{"formula": "CH on Si-terminated tetragonal WSi2(112) with 14.5 preadsorbed Si atoms/nm²", "case": "in-plane cell area 1.24 nm²", "xc": "r²SCAN+rVV10//rev-vdW-DF2", "remark": "the same calculation in rev-vdW-DF2 missed its lab check on clean surfaces; the search may have missed a lower arrangement of the layer", "formation energy relative to CH4(g) and H2(g) [eV]": 0.37}
{"formula": "vacant O site in amorphous In–Ge oxide (In:Ge = 5:1)", "case": "site-averaged (9 sites, 4 In per O site), EF = CBM, vs ½O2", "xc": "HSE", "remark": "a learned potential made the glass; not checked against measurements; some of its traps are shallow in r2SCAN, and may ionise in a larger cell; at some sites another trap is over 1 eV lower", "formation energy of the defect in the 0 charge state [eV]": 3.27}
{"formula": "interstitial F in amorphous InGaZnO4 of low density (5.53 g/cm³)", "case": "at a site where it rests at charge -1 as a fluoride ion, with F bonded to Ga at 2.03 Å, Zn at 2.27 Å, In at 2.58 Å, Fermi level at the conduction band minimum, against ½F2", "xc": "HISS", "remark": "a learned potential made the glass; not checked against measurements; one site in one model; includes a lasting rearrangement of the glass", "formation energy of the defect in the -1 charge state [eV]": -3.48}
{"formula": "adsorbed BHOC(CF3)(CHC(CF3)(O)) on Rh(100)", "xc": "r²SCAN+rVV10//rev-vdW-DF2", "remark": "the same calculation in rev-vdW-DF2 missed its lab check; some starts fell apart, so it may be short-lived", "ΔEf (references: BH3(g), H2O(g), CH4(g), HF(g), H2(g)) [eV]": 5.71}
{"formula": "CH3CHCH adsorbed on Al-terminated D023-ZrAl3(110)", "xc": "optB88-vdW//rev-vdW-DF2", "remark": "the same calculation in rev-vdW-DF2 missed its lab check", "formation energy relative to CH4(g) and H2(g) [eV]": 2.22}
{"formula": "vacancy on the Ga site near the interface of HfO2 and GaN (0001)", "case": "6.1 Å into GaN from interface 1, Ga-face (0001) GaN against HfO2, site bonded to 4 N, EF at the GaN VBM, μ_Ga from α-Ga", "xc": "HSE", "remark": "one site in one model; not converged with the cell's size; an unsure charge correction; a hybrid's energy for a metal is a doubtful reference; not checked against measurements", "formation energy, charge state -2 [eV]": 10.76, "formation energy, charge state -3 [eV]": 12.41}
{"formula": "O interstitial near the amorphous ZrO2/amorphous SiO2 interface", "case": "0.4 Å into the amorphous ZrO2 from interface 1, bonded to 1 O + 1 Zr at charge +2, bonded to 1 Si + 1 Zr at charge -2, Fermi level at the VBM of amorphous ZrO2, against O2 molecules", "xc": "r²SCAN", "remark": "one site in one model; includes a wider rearrangement of the stack; not converged with the cell's size; not checked against measurements", "formation energy, charge state +2 [eV]": 0.66, "formation energy, charge state +1 [eV]": 0.48, "formation energy, charge state 0 [eV]": 1.09, "formation energy, charge state -1 [eV]": 1.79, "formation energy, charge state -2 [eV]": 2.25}
{"formula": "SiH2I adsorbed on Co/Si-terminated CoSi(100) precovered with 2.6 acac per nm²", "case": "1.56 nm² cell, acac: acetylacetonate", "xc": "r²SCAN+rVV10//rev-vdW-DF2", "remark": "the same calculation in rev-vdW-DF2 missed its lab check on clean surfaces; the slab's lower magnetic state isn't used", "ΔE_form with SiH4, HI and H2 gases as the energy reference [eV]": -1.42}
{"formula": "CHNH adsorbed on the (100) facet of NiAl with Al as the terminating layer", "xc": "optB88-vdW//rev-vdW-DF2", "remark": "the same calculation in rev-vdW-DF2 missed its lab check", "ΔE_form with CH4, NH3 and H2 gases as the energy reference [eV]": -0.29}
{"formula": "Ni(CO)2 adsorbed on the (10-11) facet of Ni2Al3 with Al as the terminating layer", "xc": "optB88-vdW//rev-vdW-DF2", "remark": "the same calculation in rev-vdW-DF2 missed its lab check", "formation energy relative to Ni(s), CH4(g), H2O(g) and H2(g) [eV]": 1.64}
{"formula": "Hf(MeCp)N adsorbed on Hf/N-terminated HfN(100)", "xc": "RPBE//rev-vdW-DF2", "remark": "the same calculation in rev-vdW-DF2 missed its lab check", "formation energy relative to Hf(s), CH4(g), NH3(g) and H2(g) [eV]": 6.41}
{"formula": "silicon monovacancy near the interface of Al2O3 with the (001) face of silicon", "case": "8.6 Å into the Si from interface 2, the lower (001) face of Si against Al2O3, at a site bonded to 4 Si, Fermi level at the VBM of Si, against Si", "xc": "HISS", "remark": "one site in one model; a nearby site is lower; a lower state of another sort isn't counted; not checked against measurements", "formation energy, charge state +2 [eV]": 4.42}
{"formula": "V_As near the interface of Al2O3 with cation-terminated In0.5Ga0.5As(001)", "case": "7.9 Å into the In0.5Ga0.5As from interface 1, the upper cation-terminated (001) face of In0.5Ga0.5As against Al2O3, at a site bonded to 2 Ga + 2 In, Fermi level at the VBM of In0.5Ga0.5As, against grey As", "xc": "HISS", "remark": "one site in one model; not checked against measurements", "formation energy, charge state +1 [eV]": 2.44, "formation energy, charge state 0 [eV]": 3.41, "formation energy, charge state -2 [eV]": 5.74}
{"formula": "atomic C adsorbed on Al/Cu-terminated θ-CuAl2(101)", "xc": "RPBE//rev-vdW-DF2", "remark": "the same calculation in rev-vdW-DF2 missed its lab check; the surface itself rearranges", "formation energy relative to CH4(g) and H2(g) [eV]": 2.52}
{"formula": "cyclo-C(CH)CHCHCHCH_ads at the Ir(100) surface", "xc": "rev-vdW-DF2", "remark": "this method missed its lab check", "formation energy relative to CH4(g) and H2(g) [eV]": 4.24}
{"formula": "F_O defect in a-In-Ga-Zn-O with a cation ratio of In:Ga:Zn = 3:2:1", "case": "fourfold-coordinated O site, originally 1.91 Å from Ga, 2.17 and 2.21 Å from two In, 2.24 Å from Zn, Fermi level at the bottom of the conduction band, ½F2 and ½O2 as references", "xc": "HSE", "remark": "a learned potential made the glass; not checked against measurements; one site in one model; includes a lasting rearrangement of the glass", "formation energy of the defect in the +1 charge state [eV]": -1.23}
{"formula": "interstitial oxygen near the interface of SiO2 with Si0.5Ge0.5(001) pseudomorphically strained to Si", "case": "3.7 Å into the amorphous SiO2 from interface 2, bonded to 1 O + 1 Si at charge 0, bonded to 2 Si at charge -2, Fermi level at the VBM of Si0.5Ge0.5, against O2 molecules", "xc": "HSE", "remark": "one site in one model; not checked against measurements", "formation energy, charge state 0 [eV]": 1.51}
{"formula": "AlH2(N(CH3)3) adsorbed on Al/Ru-terminated RuAl(110)", "xc": "rev-vdW-DF2", "remark": "this method missed its lab check", "formation energy relative to Al(s), CH4(g), NH3(g) and H2(g) [eV]": -0.78}
{"formula": "Cl-doped amorphous In-Zn-O (one Cl_O, In:Zn = 1:5)", "case": "at an O site with original In–O bond lengths of 2.04, 2.08 and 2.13 Å, EF at the CBM, referenced to ½Cl2 and ½O2", "xc": "r²SCAN", "remark": "a learned potential made the glass; not checked against measurements; one site in one model; the ion has left its site, so it's more like an interstitial near a neutral vacancy; in a larger cell the conduction band may take its electrons", "formation energy of the defect in the -1 charge state [eV]": 2.09}
{"formula": "amorphous indium gallium zinc oxide (In:Ga:Zn = 2:1:3 in atomic ratio) with interstitial oxygen", "case": "at a site where it rests at charge 0 as a peroxide ion, with O bonded to Ga at 1.91 Å, In at 2.38 Å, and O bonded to Zn at 2.01 Å, Zn at 2.02 Å, Zn at 2.15 Å, Fermi level at the conduction band minimum, against ½O2", "xc": "HSE", "remark": "a learned potential made the glass; not checked against measurements, and a related check on crystals missed; one site in one model; includes a lasting rearrangement of the glass", "formation energy of the defect in the -2 charge state [eV]": -0.68}
{"formula": "O vacancy near the interface of an amorphous Al2O3 layer on a WSe2 monolayer", "case": "a-Al2O3, distance to interface 1: 4.1 Å, site coordination: 4 Al, EF = E_VBM(ML WSe2), reference: O2 molecule", "xc": "r²SCAN+rVV10", "remark": "one site in one model; includes a wider rearrangement of the stack; not converged with the cell's size; an unsure charge correction; a lower structure may be missing; not checked against measurements", "formation energy, charge state +2 [eV]": 3.12}
{"formula": "interstitially incorporated O close to where an amorphous HfO2 film meets a single layer of WS2", "case": "3.7 Å into the amorphous HfO2 from interface 2, bonded to 2 Hf at charge 0, bonded to 4 Hf at charge -2, Fermi level at the VBM of monolayer WS2, against O2 molecules", "xc": "HSE06+D3(BJ)", "remark": "one site in one model; includes a wider rearrangement of the stack; its depth differs with its charge; not checked against measurements", "formation energy, charge state -2 [eV]": 2.22}
{"formula": "C_i near the interface of nitrided SiO2 with polar-face 4H-SiC", "case": "0.6 Å into the amorphous SiO2 from interface 2, the C face, (000-1), of 4H-SiC against nitrided SiO2, bonded to 2 C at charge +2, bonded to 1 C + 3 Si at charge -2, Fermi level at the VBM of 4H-SiC, against graphite", "xc": "HSE", "remark": "one site in one model; includes a wider rearrangement of the stack; its rebonding leaves an atom further out short of a bond; the defect moves or rebonds away from this site; not converged with the cell's size; not checked against measurements", "formation energy, charge state 0 [eV]": 0.99}
{"formula": "NiCl adsorbed on Ni/Si-terminated NiSi(111) precovered with 2.6 H per nm²", "case": "1.16 nm² cell", "xc": "optB88-vdW//rev-vdW-DF2", "remark": "the same calculation in rev-vdW-DF2 missed its lab check on clean surfaces; the layer rearranges into a higher form than its reference, and a lower one may exist", "formation energy relative to Ni(s), HCl(g) and H2(g) [eV]": -1.58, "adsorption energy penalty vs. the clean surface (positive = weaker binding) [eV]": 0.33}
{"formula": "near-interfacial O vacancy in the am-Al2O3/SnO(001) heterostructure", "case": "6.1 Å deep in amorphous Al2O3 from interface 2, site coordinated to 3 Al, EF = 0 measured from the SnO VBM, molecular O2 reference", "xc": "HISS", "remark": "one site in one model; a lower structure may be missing; not checked against measurements", "formation energy, charge state +2 [eV]": 4.66}
{"formula": "N on O's site in amorphous Ga-Zn oxide (Ga:Zn = 2:1)", "case": "mean over sites, Fermi level at the conduction band minimum, against ½N2 and ½O2", "xc": "DD-PBE0", "remark": "a learned potential made the glass; not checked against measurements, and a related check on crystals missed", "formation energy of the defect in the +1 charge state [eV]": 6.73, "formation energy of the defect in the -1 charge state [eV]": 2.70}
{"formula": "Ti(CH2)Cl3 adsorbed on the Si/Ti-terminated Ti5Si3(0001) surface", "xc": "RPBE//rev-vdW-DF2", "remark": "the same calculation in rev-vdW-DF2 missed its lab check; the program warned about an electronic state", "formation energy relative to Ti(s), CH4(g), HCl(g) and H2(g) [eV]": -3.80}
{"formula": "O interstitial near the amorphous Al2O3/amorphous In3GaZn2O8 interface", "case": "2.3 Å into the amorphous Al2O3 from interface 1, bonded to 2 O at charge +2, bonded to 1 Al + 1 In + 1 Zn at charge -2, Fermi level at the VBM of amorphous In3GaZn2O8, against O2 molecules", "xc": "HSE", "remark": "one site in one model; not converged with the cell's size; its depth differs with its charge; not checked against measurements", "formation energy, charge state +2 [eV]": -0.30}
{"formula": "Al(hfac)(CH3) adsorbed on Al/Cu-terminated η2-CuAl(001) (axes b < c < a)", "case": "hfac: hexafluoroacetylacetonate", "xc": "optB88-vdW//rev-vdW-DF2", "remark": "the same calculation in rev-vdW-DF2 missed its lab check", "formation energy referenced to solid Al and gas-phase CH4, H2O, HF and H2 [eV]": 5.10}
{"formula": "SiH3SiH2SiH2 on I-covered, Si-terminated TiSi2(111) (C54 phase, I coverage 5.9 nm⁻²)", "case": "in-plane cell area 1.36 nm²", "xc": "optB88-vdW//rev-vdW-DF2", "remark": "the same calculation in rev-vdW-DF2 missed its lab check on clean surfaces; the surface itself rearranges; an adsorbed state may be short-lived; the layer has a lower arrangement that the search missed", "formation energy relative to SiH4(g) and H2(g) [eV]": -0.45, "adsorption energy penalty vs. the clean surface (positive = weaker binding) [eV]": 0.16}
{"formula": "V_O in a-SnO2", "case": "site-averaged (4 sites, 4 Sn per O site), EF = CBM, vs ½O2", "xc": "HSE", "remark": "a learned potential made the glass; not checked against measurements", "formation energy of the defect in the +2 charge state [eV]": 1.27}
{"formula": "CH3CHOH adsorbed on Ru(0001) precovered with 1.3 dmbd per nm²", "case": "1.59 nm² cell, dmbd: 2,3-dimethylbutadiene", "xc": "rev-vdW-DF2", "remark": "this method missed its lab check on clean surfaces", "ΔE_form with CH4, H2O and H2 gases as the energy reference [eV]": 1.38}